Simulation summary

fluorite-type CoSi₂, (001) biaxial strain, ε = +0.8%
functional: MACE-MPA-0 (machine-learned potential)
softest optical mode frequency at q = 0 (negative if unstable): 306.7 1/cm